Calculated properties

We ran r2SCAN meta-GGA on an Ga3-coordinated O that takes the place of an N dangling-bond atom near the interface of Si3N4 deposited on polar-face GaN (at a depth of 1.1 Å in GaN, measured from interface 2 between its N face (000-1) and Si3N4) (remark: one site in one model; not checked against measurements) and found that its passivation reaction energy (negative if exothermic) exchanging atoms with O2 molecules and N2 molecules at a Fermi level at mid-gap of GaN is -4.11 eV.